First-principles data

compound, case, method, remark, result
N-decorated regular Si-Si bond near the Si4O5N2/Si(001) interface, "a-Si4O5N2 side of interface 2, d = 0.1 Å", HISS, one site in one model; a lower state of another sort isn't counted; not checked against measurements, "energy of passivation with N2 molecules as the source or sink of atoms (EF midway between the Si VBM and CBM, negative if exothermic) -0.92 eV; passivation energy with NH3, releasing 3/2 H2 (negative if exothermic, Fermi level at Si midgap) 0.31 eV"
V_As+N near the interface of Al2O3 and Ga-terminated GaAs(001), "d = 1.7 Å into GaAs, measured from interface 1 (Al2O3 on the upper, cation-terminated (001) face of GaAs)", HISS, one site in one model; the defect moves or rebonds away from this site; includes a wider rearrangement of the stack; a lower state of another sort isn't counted; not checked against measurements, "passivation energy referenced to molecular N2 (negative = exothermic, EF at mid-gap of GaAs) -0.74 eV; ΔEr of passivation by NH3 releasing 3/2 H2 (ΔEr < 0 exothermic), EF = midgap of GaAs 0.49 eV"